Relaxed structures from a DFT study of these cases:
- interstitial O in HfSi (Pnma)
- interstitial O next to a vacancy of Hf in HfSi (Pnma)
- off-center O on Si's site in HfSi (Pnma)

They can include metastable forms and reference structures, such as a clean host or a free molecule. Learned potentials proposed many of the starting structures, and made any amorphous part.

A periodic cell (Hf96OSi96), relaxed in r2SCAN:
193
Lattice="0 -11.3118 10.4534 0 11.3118 10.4534 -13.738 0 -10.4534" pbc="T T T"
Hf -12.537 0.941 -8.499
Si -13.45 -2.833 -5.951
Si -13.441 0.942 -5.952
Hf -11.52 -0.956 -5.879
Hf -11.508 2.834 -5.877
Hf -9.093 0.939 -4.566
Si -7.161 -0.956 -4.49
Hf -12.533 -6.597 -3.271
Si -10.603 -4.71 -3.343
Hf -12.536 -2.828 -3.271
Si -10.602 -0.942 -3.341
Hf -12.533 0.944 -3.269
Hf -5.664 0.942 -3.269
Si -10.598 2.829 -3.337
Hf -12.533 4.713 -3.268
Hf -8.079 -0.937 -1.955
Hf -8.078 2.828 -1.951
Si -10.018 -2.818 -1.889
Si -10.012 0.945 -1.885
Si -10.011 4.713 -1.884
Hf -11.51 -8.485 -0.661
Si -13.439 -6.6 -0.728
Hf -11.509 -4.709 -0.661
Si -13.442 -2.828 -0.728
Si -6.573 -2.814 -0.73
Hf -11.513 -0.938 -0.658
Hf -4.636 -0.937 -0.655
Si -13.449 0.944 -0.725
Si -6.575 0.944 -0.726
Hf -11.514 2.828 -0.657
Hf -4.639 2.828 -0.657
Si -13.448 4.712 -0.726
Hf -11.514 6.594 -0.656
Si -13.447 8.481 -0.727
Hf -9.1 -6.563 0.647
Si -7.163 -4.688 0.721
Hf -9.104 -2.819 0.652
Si -7.165 -0.937 0.727
Si -0.293 -0.944 0.726
Hf -9.1 0.944 0.658
Hf -2.224 0.943 0.657
Si -7.165 2.826 0.728
Hf -9.103 4.709 0.657
Si -7.167 6.588 0.729
Si -10.594 -8.472 1.892
Hf -5.642 -6.545 1.938
Si -10.605 -4.697 1.887
Si -3.717 -4.696 1.889
Si -10.603 -0.939 1.885
Si -3.724 -0.938 1.888
Si -10.603 2.827 1.886
Si -3.725 2.825 1.885
Si -10.61 6.587 1.888
Si -10.618 10.343 1.892
Hf -12.529 -6.597 1.956
Hf -12.536 -2.825 1.955
Hf -5.657 -2.817 1.956
Hf -12.536 0.944 1.955
Hf -5.66 0.943 1.954
Hf -12.538 4.71 1.957
Hf -5.659 4.707 1.955
Hf -12.546 8.47 1.956
Si -10.047 -10.396 3.347
Hf -8.12 -8.447 3.328
Si -10.034 -6.567 3.339
Hf -8.08 -4.704 3.273
Si -10.013 -2.82 3.339
Si -3.135 -2.823 3.343
Hf -8.077 -0.942 3.268
Hf -1.203 -0.943 3.272
Si -10.012 0.943 3.339
Si -3.136 0.944 3.341
Hf -8.077 2.827 3.269
Hf -1.199 2.827 3.27
Si -10.013 4.709 3.34
Si -3.133 4.708 3.339
Hf -8.078 6.591 3.268
Si -10.028 8.461 3.34
Si -13.441 -6.598 4.503
Si -6.566 -6.588 4.496
Si -13.442 -2.829 4.501
Si -6.573 -2.823 4.499
Si -13.442 0.945 4.5
Si -6.575 0.944 4.491
Si -13.446 4.711 4.502
Si -6.575 4.708 4.492
Si -6.562 8.468 4.499
Hf -4.643 -8.487 4.567
Hf -11.515 -4.701 4.574
Hf -4.636 -4.704 4.573
Hf -11.512 -0.941 4.568
Hf -4.638 -0.939 4.571
Hf -11.511 2.828 4.57
Hf -4.638 2.828 4.566
Hf -11.516 6.591 4.572
Hf -4.634 6.59 4.57
Hf -9.102 -6.585 5.893
Hf -2.23 -6.597 5.886
Hf -9.099 -2.829 5.882
Hf -2.228 -2.828 5.887
Hf -9.102 0.942 5.88
Hf -2.228 0.943 5.886
Hf -9.099 4.716 5.881
Hf -2.226 4.711 5.885
Si -7.163 6.599 5.948
Hf -9.099 8.48 5.879
Si -7.163 -8.476 5.974
Si -7.161 -4.708 5.956
Si -0.297 -4.715 5.955
Si -7.168 -0.942 5.953
Si -0.297 -0.943 5.955
Si -7.163 2.827 5.956
Si -0.293 2.828 5.955
Si -0.295 6.596 5.955
Si -3.729 -8.484 7.112
Si -10.602 -4.712 7.115
Si -3.728 -4.712 7.116
Si -10.604 -0.949 7.105
Si -3.725 -0.946 7.119
Si -10.599 2.833 7.11
Si -3.729 2.829 7.114
Si -3.72 6.604 7.113
Si -3.726 10.372 7.113
Hf -5.66 -6.594 7.186
Hf -12.537 -2.83 7.183
Hf -5.662 -2.827 7.183
Hf -12.532 0.945 7.18
Hf -5.647 0.936 7.153
Hf -5.647 4.724 7.152
Hf -5.656 8.484 7.183
Hf -1.204 -8.484 8.497
Hf -8.077 -4.713 8.499
Hf -1.204 -4.717 8.498
Hf -8.086 -0.947 8.497
Hf -1.206 -0.945 8.5
Si -10.022 0.939 8.544
Hf -8.066 2.83 8.515
Hf -1.209 2.83 8.499
Hf -8.086 6.627 8.48
Hf -1.206 6.599 8.497
Si -3.137 -10.367 8.567
Si -3.139 -6.6 8.567
Si -10.014 -2.836 8.566
Si -3.138 -2.831 8.571
Si -3.14 0.942 8.571
Si -10.008 4.718 8.562
Si -3.141 4.717 8.566
Si -3.129 8.494 8.564
Si -6.54 0.927 9.637
Si -6.575 -6.599 9.726
Si -6.577 -2.832 9.728
Si -13.442 0.942 9.726
Si -6.551 4.796 9.658
Hf -4.639 -4.717 9.799
Hf -11.518 -0.957 9.791
Hf -4.63 -0.952 9.812
Hf -4.662 2.834 9.805
Hf -4.62 6.628 9.797
Hf -2.223 -6.604 11.109
Hf -9.115 -2.849 11.11
Hf -2.216 -2.847 11.109
Hf -9.166 0.909 11.098
Hf -2.232 0.941 11.12
Si -7.113 2.976 11.062
Hf -2.235 4.714 11.113
Hf -2.226 8.49 11.111
Si -0.289 -8.485 11.179
Si -0.288 -4.719 11.179
Si -7.167 -0.991 11.189
Si -0.295 -0.944 11.178
Si -0.3 2.828 11.179
Si -0.301 6.594 11.179
O -7.49 1.718 12.152
Si -3.72 -4.728 12.339
Si -3.686 -0.989 12.343
Hf -5.648 -2.856 12.414
Hf -5.575 0.88 12.434
Si -3.729 2.834 12.354
Hf -1.196 -4.719 13.724
Hf -1.189 -0.949 13.727
Hf -1.204 2.832 13.725
Hf -1.204 6.597 13.727
Si -3.123 -2.845 13.8
Hf -8.099 -1.007 13.752
Si -3.119 0.935 13.8
Si -3.142 4.719 13.796
Hf -4.623 -0.957 15.018
Si -6.567 0.921 14.99
Hf -2.221 -2.829 16.341
Hf -2.223 0.942 16.34
Si -0.292 -0.943 16.406
Si -0.295 2.829 16.407
Hf -1.202 -0.938 18.949

A periodic cell (Hf96OSi96), relaxed in r2SCAN:
193
Lattice="0 -11.3118 10.4534 0 11.3118 10.4534 -13.738 0 -10.4534" pbc="T T T"
Hf -12.568 0.943 -8.495
Si -13.442 -2.825 -5.953
Hf -11.508 -0.944 -5.855
Si -13.448 0.943 -5.93
Hf -11.508 2.829 -5.855
Hf -9.09 0.943 -4.558
Si -7.159 -0.947 -4.493
Hf -12.541 -6.605 -3.274
Si -10.6 -4.719 -3.336
Hf -12.531 -2.833 -3.267
Si -10.596 -0.944 -3.327
Hf -12.533 0.943 -3.265
Hf -5.667 0.943 -3.267
Si -10.596 2.83 -3.327
Hf -12.531 4.718 -3.267
Hf -8.077 -0.947 -1.952
Hf -8.077 2.832 -1.952
Si -10.011 -2.835 -1.879
Si -10.009 0.943 -1.88
Si -10.011 4.72 -1.879
Si -13.446 -6.609 -0.726
Hf -11.509 -4.731 -0.653
Si -13.441 -2.835 -0.723
Si -6.576 -2.832 -0.726
Hf -11.51 -0.948 -0.657
Hf -4.642 -0.947 -0.658
Si -13.441 0.943 -0.726
Si -6.578 0.943 -0.726
Hf -11.51 2.833 -0.657
Hf -4.642 2.832 -0.658
Si -13.441 4.72 -0.723
Hf -11.509 6.616 -0.653
Si -13.446 8.495 -0.726
Hf -11.51 -8.534 -0.65
Hf -9.087 -6.609 0.658
Si -7.161 -4.715 0.725
Hf -9.096 -2.834 0.658
Si -7.165 -0.945 0.726
Si -0.31 -0.927 0.721
Hf -9.097 0.943 0.655
Hf -2.273 0.943 0.655
Si -7.165 2.83 0.726
Hf -9.096 4.719 0.658
Si -7.161 6.6 0.725
Si -10.595 -4.714 1.892
Si -3.725 -4.71 1.888
Si -10.6 -0.945 1.878
Si -3.737 -0.947 1.891
Si -10.6 2.831 1.878
Si -3.737 2.832 1.891
Si -10.595 6.6 1.892
Si -10.531 -8.395 2.022
Hf -12.533 -6.616 1.959
Hf -5.658 -6.59 1.96
Hf -12.533 -2.832 1.958
Hf -5.665 -2.829 1.956
Hf -12.534 0.943 1.951
Hf -5.667 0.943 1.953
Hf -12.533 4.718 1.958
Hf -5.665 4.715 1.956
Hf -12.533 8.501 1.959
Si -10.531 10.281 2.022
Hf -8.043 -8.481 3.283
Hf -8.063 -4.706 3.27
Si -10.009 -2.83 3.336
Si -3.137 -2.824 3.339
Hf -8.076 -0.945 3.267
Hf -1.212 -0.938 3.274
Si -10.014 0.943 3.321
Si -3.147 0.943 3.343
Hf -8.076 2.83 3.267
Hf -1.212 2.823 3.274
Si -10.009 4.716 3.336
Si -3.137 4.709 3.339
Hf -8.063 6.591 3.27
Si -9.987 -10.369 3.368
Si -9.989 -6.57 3.381
Si -9.989 8.455 3.381
Si -13.442 -6.601 4.5
Si -6.567 -6.591 4.507
Si -13.447 -2.83 4.498
Si -6.57 -2.823 4.501
Si -13.447 0.943 4.49
Si -6.571 0.943 4.494
Si -13.447 4.716 4.498
Si -6.57 4.709 4.501
Si -6.567 8.476 4.507
Hf -4.639 -8.478 4.566
Hf -11.513 -4.71 4.574
Hf -4.637 -4.707 4.569
Hf -11.516 -0.943 4.553
Hf -4.64 -0.943 4.573
Hf -11.516 2.829 4.553
Hf -4.64 2.828 4.573
Hf -11.513 6.596 4.574
Hf -4.637 6.593 4.569
Hf -9.098 0.943 5.846
Hf -9.09 -6.595 5.903
Hf -2.233 -6.596 5.882
Hf -9.095 -2.831 5.877
Hf -2.229 -2.829 5.884
Hf -2.231 0.943 5.888
Hf -9.095 4.717 5.877
Hf -2.229 4.714 5.884
Hf -9.09 8.48 5.903
Si -7.159 -8.48 5.96
Si -7.159 -4.707 5.955
Si -0.297 -4.713 5.954
Si -7.165 -0.939 5.956
Si -0.299 -0.946 5.964
Si -7.165 2.824 5.956
Si -0.299 2.831 5.964
Si -7.159 6.593 5.955
Si -0.297 6.598 5.954
Si -3.743 -8.479 7.107
Si -10.6 -4.708 7.117
Si -3.73 -4.708 7.112
Si -10.597 -0.958 7.074
Si -3.725 -0.944 7.116
Si -10.597 2.844 7.074
Si -3.725 2.829 7.116
Si -3.73 6.594 7.112
Si -3.743 10.364 7.107
Hf -5.665 -6.59 7.185
Hf -12.541 -2.822 7.179
Hf -5.659 -2.825 7.182
Hf -12.526 0.943 7.183
Hf -5.653 0.943 7.178
Hf -5.659 4.71 7.182
Hf -5.665 8.475 7.185
Si -9.964 0.943 8.406
Hf -1.24 -8.457 8.473
Hf -8.076 -4.704 8.499
Hf -1.206 -4.714 8.499
Hf -8.07 -0.942 8.505
Hf -1.204 -0.945 8.502
Hf -8.07 2.827 8.505
Hf -1.204 2.83 8.502
Hf -8.076 6.59 8.499
Hf -1.206 6.599 8.499
Si -3.158 -10.369 8.554
Si -3.153 -6.589 8.564
Si -10.017 -2.816 8.567
Si -3.136 -2.831 8.566
Si -3.134 0.943 8.567
Si -10.017 4.702 8.567
Si -3.136 4.717 8.566
Si -3.153 8.474 8.564
Si -6.576 -6.595 9.727
Si -6.567 -2.827 9.725
Si -13.597 0.943 9.651
Si -6.543 0.943 9.724
Si -6.567 4.713 9.725
Hf -4.642 -4.709 9.798
Hf -11.51 -0.892 9.804
Hf -4.626 -0.948 9.796
Hf -4.626 2.834 9.796
Hf -4.642 6.594 9.798
O -11.121 0.943 10.863
Hf -2.23 -6.602 11.107
Hf -9.087 -2.818 11.111
Hf -2.225 -2.834 11.112
Hf -9.035 0.943 11.093
Hf -2.227 0.943 11.111
Hf -2.225 4.719 11.112
Hf -2.23 8.488 11.107
Si -0.31 -8.499 11.175
Si -0.293 -4.721 11.183
Si -7.133 -0.95 11.183
Si -0.294 -0.946 11.18
Si -7.133 2.835 11.183
Si -0.294 2.831 11.18
Si -0.293 6.607 11.183
Si -3.725 -4.717 12.341
Si -3.723 -0.948 12.341
Si -3.723 2.833 12.341
Hf -5.658 -2.836 12.413
Hf -5.648 0.943 12.419
Hf -1.205 -4.719 13.723
Hf -8.043 -0.945 13.736
Hf -1.206 -0.946 13.721
Hf -1.206 2.831 13.721
Hf -1.205 6.604 13.723
Si -3.137 -2.833 13.793
Si -3.138 0.943 13.792
Si -3.137 4.718 13.793
Hf -4.639 -0.949 15.02
Si -6.559 0.943 14.967
Hf -2.233 -2.83 16.336
Hf -2.238 0.943 16.335
Si -0.301 -0.939 16.4
Si -0.301 2.825 16.4
Hf -1.24 -0.97 18.927

A periodic cell (Hf95OSi96), relaxed in r2SCAN:
192
Lattice="0 -11.3118 10.4534 0 11.3118 10.4534 -13.738 0 -10.4534" pbc="T T T"
Si -13.445 -2.807 -5.97
Hf -11.509 -0.942 -5.871
Si -13.406 0.944 -5.88
Hf -11.503 2.829 -5.858
Hf -9.089 0.945 -4.569
Si -7.159 -0.939 -4.503
Hf -12.527 -6.589 -3.283
Si -10.595 -4.707 -3.345
Hf -12.531 -2.821 -3.273
Si -10.598 -0.934 -3.339
Hf -5.657 0.945 -3.269
Si -10.597 2.822 -3.332
Hf -12.529 4.711 -3.27
Hf -12.543 0.942 -3.227
Hf -8.074 -0.942 -1.958
Hf -8.073 2.829 -1.956
Si -10.007 -2.824 -1.887
Si -10.005 0.944 -1.878
Si -10.007 4.713 -1.884
Hf -11.506 -8.477 -0.672
Si -13.444 -6.585 -0.741
Hf -11.505 -4.708 -0.658
Si -13.444 -2.825 -0.727
Si -6.577 -2.831 -0.727
Hf -4.647 -0.954 -0.665
Hf -11.509 -0.942 -0.653
Si -13.447 0.944 -0.704
Si -6.576 0.94 -0.727
Hf -11.509 2.831 -0.65
Hf -4.646 2.825 -0.661
Si -13.443 4.717 -0.724
Hf -11.507 6.603 -0.656
Si -13.455 8.476 -0.739
Hf -9.102 -6.612 0.665
Si -7.169 -4.72 0.729
Hf -9.096 -2.828 0.657
Si -7.165 -0.948 0.724
Hf -9.095 0.943 0.66
Hf -2.252 0.94 0.663
Si -7.164 2.829 0.724
Hf -9.096 4.713 0.658
Si -7.166 6.601 0.727
O -0.5 1.461 1.847
Si -10.711 -8.548 1.906
Hf -12.516 -6.566 1.939
Si -10.584 -4.712 1.885
Si -3.727 -4.707 1.883
Si -10.596 -0.944 1.888
Si -3.735 -0.944 1.877
Si -10.596 2.829 1.889
Si -3.73 2.82 1.891
Si -10.587 6.602 1.886
Hf -12.52 8.482 1.949
Si -10.683 10.433 1.908
Hf -5.661 -6.599 1.957
Hf -12.526 -2.834 1.952
Hf -5.665 -2.831 1.958
Hf -12.529 0.942 1.958
Hf -5.68 0.939 1.953
Hf -12.526 4.718 1.955
Hf -5.661 4.711 1.955
Si -10.035 -10.364 3.344
Hf -8.063 -8.488 3.272
Si -10.011 -6.621 3.312
Hf -8.073 -4.719 3.273
Si -10.008 -2.833 3.339
Si -3.129 -2.812 3.33
Hf -8.075 -0.946 3.271
Hf -1.198 -0.904 3.264
Si -10.009 0.943 3.341
Hf -8.074 2.832 3.27
Hf -1.24 2.808 3.3
Si -10.009 4.719 3.34
Si -3.156 4.72 3.337
Hf -8.075 6.605 3.271
Si -10.007 8.508 3.315
Si -3.213 0.928 3.364
Si -13.442 -6.613 4.484
Si -6.569 -6.6 4.499
Si -13.441 -2.835 4.494
Si -6.58 -2.836 4.501
Si -13.447 0.944 4.491
Si -6.579 0.942 4.502
Si -13.443 4.72 4.499
Si -6.582 4.72 4.501
Si -6.574 8.489 4.496
Hf -4.632 -8.478 4.573
Hf -11.506 -4.727 4.567
Hf -4.635 -4.707 4.568
Hf -4.652 -0.959 4.574
Hf -11.51 -0.946 4.566
Hf -11.511 2.832 4.566
Hf -4.653 2.841 4.579
Hf -11.51 6.616 4.563
Hf -4.646 6.603 4.567
Hf -9.101 -6.606 5.876
Hf -2.223 -6.592 5.887
Si -0.291 -4.699 5.947
Hf -9.094 -2.837 5.88
Hf -2.226 -2.815 5.879
Hf -9.095 0.942 5.88
Hf -2.225 0.947 5.893
Hf -9.097 4.719 5.881
Hf -2.229 4.709 5.89
Hf -9.1 8.494 5.875
Si -7.157 -8.484 5.953
Si -7.163 -4.72 5.954
Si -7.166 -0.946 5.953
Si -0.292 -0.934 5.982
Si -7.168 2.831 5.953
Si -0.292 2.824 5.989
Si -7.168 6.604 5.952
Si -0.29 6.589 5.95
Si -3.719 -8.48 7.117
Si -10.595 -4.716 7.111
Si -3.725 -4.71 7.114
Si -10.589 -0.947 7.108
Si -3.735 -0.939 7.115
Hf -12.518 0.933 7.141
Si -10.596 2.829 7.109
Si -3.734 2.827 7.119
Si -3.733 6.596 7.11
Si -3.731 10.361 7.103
Hf -5.657 -6.598 7.184
Hf -12.53 -2.83 7.176
Hf -5.664 -2.831 7.183
Hf -5.667 0.944 7.184
Hf -5.668 4.716 7.183
Hf -5.666 8.482 7.181
Hf -1.198 -8.507 8.542
Hf -8.073 -4.717 8.498
Hf -1.207 -4.702 8.489
Hf -8.073 -0.944 8.497
Hf -1.214 -0.936 8.512
Hf -8.076 2.829 8.498
Hf -1.215 2.827 8.519
Hf -8.076 6.601 8.497
Hf -1.213 6.591 8.494
Si -3.149 -10.379 8.554
Si -3.128 -6.6 8.576
Si -10.002 -2.833 8.565
Si -3.144 -2.825 8.565
Si -10.001 0.942 8.567
Si -3.148 0.944 8.577
Si -10.008 4.717 8.566
Si -3.147 4.711 8.567
Si -3.142 8.475 8.561
Si -13.381 0.916 9.64
Si -6.572 -6.599 9.728
Si -6.576 -2.829 9.728
Si -6.578 0.944 9.732
Si -6.58 4.713 9.73
Hf -4.641 -4.715 9.792
Hf -11.491 -0.958 9.78
Hf -4.645 -0.943 9.797
Hf -4.646 2.828 9.8
Hf -4.644 6.596 9.796
Hf -2.183 -6.645 11.114
Hf -9.095 -2.82 11.118
Hf -2.229 -2.832 11.107
Hf -9.088 0.944 11.109
Hf -2.228 0.943 11.117
Hf -2.232 4.715 11.109
Hf -2.229 8.487 11.091
Si -0.206 10.347 11.123
Si -0.119 -8.546 11.211
Si -0.297 -4.715 11.174
Si -7.166 -0.943 11.183
Si -0.294 -0.945 11.188
Si -7.169 2.827 11.185
Si -0.295 2.831 11.191
Si -0.297 6.596 11.176
Si -3.717 -4.726 12.327
Si -3.728 -0.944 12.339
Si -3.729 2.83 12.344
Hf -5.658 -2.831 12.406
Hf -5.668 0.942 12.41
Hf -1.209 -4.722 13.726
Hf -8.063 -0.932 13.723
Hf -1.208 -0.947 13.724
Hf -1.207 2.833 13.729
Hf -1.204 6.614 13.722
Si -3.141 -2.833 13.786
Si -3.14 0.943 13.795
Si -3.137 4.722 13.792
Hf -4.637 -0.946 15.02
Si -6.561 0.946 14.954
Hf -2.228 -2.837 16.33
Hf -2.23 0.941 16.333
Si -0.296 -0.948 16.397
Si -0.296 2.829 16.42
Hf -1.219 -0.946 18.931

A periodic cell (Hf95OSi96), relaxed in r2SCAN:
192
Lattice="0 -11.3118 10.4534 0 11.3118 10.4534 -13.738 0 -10.4534" pbc="T T T"
Si -13.445 -2.821 -5.962
Si -13.418 0.935 -6.007
Hf -11.498 2.827 -5.867
Hf -11.498 -0.958 -5.85
Si -7.149 -0.948 -4.497
Hf -9.071 0.933 -4.531
Hf -12.547 -6.593 -3.273
Si -10.6 -4.714 -3.338
Hf -12.534 -2.826 -3.269
Si -10.596 -0.943 -3.325
Hf -12.537 0.941 -3.254
Hf -5.663 0.945 -3.268
Si -10.596 2.825 -3.333
Hf -12.533 4.713 -3.269
Hf -8.075 -0.946 -1.951
Hf -8.077 2.833 -1.953
Si -10.013 -2.835 -1.876
Si -10.011 0.943 -1.87
Si -10.014 4.721 -1.878
Hf -11.526 -8.5 -0.688
Si -13.475 -6.612 -0.713
Hf -11.521 -4.732 -0.656
Si -13.445 -2.832 -0.723
Si -6.577 -2.833 -0.721
Hf -11.512 -0.947 -0.652
Hf -4.642 -0.942 -0.66
Si -13.443 0.943 -0.719
Si -6.578 0.943 -0.727
Hf -11.513 2.833 -0.654
Hf -4.641 2.829 -0.661
Si -13.442 4.723 -0.723
Si -13.457 8.52 -0.703
Hf -11.516 6.623 -0.648
Hf -2.26 0.945 0.648
Hf -9.115 -6.641 0.687
Si -7.177 -4.725 0.728
Hf -9.099 -2.834 0.663
Si -7.164 -0.946 0.727
Hf -9.097 0.941 0.663
Si -7.162 2.828 0.726
Hf -9.096 4.714 0.659
Si -7.159 6.595 0.727
Si -0.212 -0.851 0.781
O -11.094 -9.883 0.865
Si -10.594 -4.723 1.891
Si -3.728 -4.707 1.88
Si -10.6 -0.945 1.889
Si -3.736 -0.945 1.886
Si -10.599 2.829 1.885
Si -3.734 2.831 1.886
Si -10.591 6.597 1.891
Si -10.744 -8.564 1.966
Hf -12.53 -6.587 1.961
Hf -5.664 -6.598 1.955
Hf -12.533 -2.836 1.958
Hf -5.667 -2.832 1.956
Hf -12.532 0.943 1.955
Hf -5.663 0.942 1.953
Hf -12.532 4.718 1.956
Hf -5.661 4.711 1.958
Hf -12.527 8.486 1.964
Si -10.603 10.338 1.997
Hf -8.1 -8.503 3.247
Si -10.009 -6.592 3.346
Hf -8.076 -4.706 3.275
Si -10.014 -2.827 3.343
Si -3.144 -2.826 3.337
Hf -8.076 -0.943 3.271
Hf -1.23 -0.94 3.282
Si -10.012 0.944 3.336
Si -3.143 0.944 3.332
Hf -8.075 2.832 3.271
Hf -1.219 2.822 3.272
Si -10.01 4.717 3.339
Si -3.136 4.708 3.338
Hf -8.063 6.592 3.273
Si -9.988 8.474 3.347
Si -9.994 -10.396 3.447
Si -13.442 -6.607 4.496
Si -6.586 -6.603 4.494
Si -13.444 -2.828 4.503
Si -6.575 -2.827 4.502
Si -13.449 0.945 4.491
Si -6.574 0.943 4.498
Si -13.446 4.72 4.497
Si -6.57 4.71 4.503
Si -6.564 8.478 4.504
Hf -4.641 -8.477 4.564
Hf -11.512 -4.711 4.581
Hf -4.645 -4.713 4.566
Hf -11.515 -0.938 4.571
Hf -4.64 -0.942 4.569
Hf -11.516 2.831 4.561
Hf -4.638 2.827 4.57
Hf -11.512 6.606 4.572
Hf -4.635 6.593 4.57
Si -7.165 -8.482 5.949
Hf -9.101 -6.595 5.896
Hf -2.232 -6.593 5.877
Si -0.297 -4.704 5.949
Hf -9.098 -2.83 5.888
Hf -2.226 -2.817 5.878
Hf -9.099 0.94 5.874
Hf -2.226 0.943 5.889
Hf -9.093 4.719 5.879
Hf -2.219 4.703 5.88
Hf -9.093 8.485 5.895
Si -7.166 -4.712 5.954
Si -7.163 -0.942 5.954
Si -0.291 -0.925 5.959
Si -7.163 2.826 5.954
Si -0.284 2.808 5.954
Si -7.16 6.597 5.957
Si -0.293 6.596 5.955
Si -3.736 -8.478 7.105
Si -10.603 -4.705 7.123
Si -3.73 -4.709 7.108
Si -10.601 -0.952 7.107
Si -3.726 -0.941 7.114
Si -10.596 2.841 7.087
Si -3.724 2.828 7.114
Si -3.725 6.593 7.113
Si -3.734 10.366 7.109
Hf -5.666 -6.594 7.179
Hf -12.542 -2.819 7.197
Hf -5.66 -2.828 7.18
Hf -12.53 0.949 7.182
Hf -5.653 0.942 7.177
Hf -5.659 4.712 7.184
Hf -5.66 8.477 7.188
Hf -1.23 -8.472 8.474
Hf -8.078 -4.707 8.502
Hf -1.21 -4.708 8.494
Hf -8.06 -0.948 8.505
Hf -1.207 -0.942 8.506
Si -9.977 0.936 8.497
Hf -8.073 2.825 8.502
Hf -1.204 2.83 8.504
Hf -8.078 6.594 8.5
Hf -1.201 6.607 8.5
Si -3.148 -10.367 8.557
Si -3.148 -6.592 8.559
Si -10.014 -2.812 8.585
Si -3.138 -2.829 8.562
Si -3.136 0.945 8.568
Si -10.009 4.709 8.573
Si -3.134 4.717 8.564
Si -3.146 8.479 8.567
Si -6.574 -6.597 9.726
Si -6.565 -2.832 9.727
Si -13.52 0.941 9.69
Si -6.549 0.941 9.718
Si -6.58 4.713 9.727
Hf -4.639 -4.712 9.795
Hf -11.511 -0.911 9.813
Hf -4.627 -0.947 9.795
Hf -4.632 2.835 9.794
Hf -4.643 6.595 9.795
Hf -2.228 -6.61 11.099
Hf -9.084 -2.823 11.125
Hf -2.229 -2.83 11.11
Hf -9.037 0.926 11.095
Hf -2.228 0.944 11.111
Hf -2.226 4.721 11.109
Hf -2.22 8.503 11.104
Si -0.235 -8.54 11.211
Si -0.302 -4.717 11.177
Si -7.131 -0.964 11.182
Si -0.294 -0.945 11.184
Si -7.145 2.825 11.169
Si -0.294 2.833 11.181
Si -0.297 6.613 11.18
Si -3.722 -4.721 12.338
Si -3.724 -0.946 12.342
Si -3.725 2.832 12.34
Hf -5.653 -2.841 12.414
Hf -5.657 0.941 12.409
Hf -1.204 -4.718 13.727
Hf -8.036 -0.945 13.726
Hf -1.206 -0.945 13.725
Hf -1.208 2.834 13.722
Hf -1.21 6.606 13.722
Si -3.136 -2.833 13.793
Si -3.141 0.944 13.79
Si -3.141 4.72 13.788
Hf -4.636 -0.947 15.02
Si -6.563 0.948 14.958
Hf -2.231 -2.83 16.337
Hf -2.236 0.946 16.33
Si -0.301 -0.938 16.407
Si -0.301 2.83 16.398
Hf -1.231 -0.948 18.937
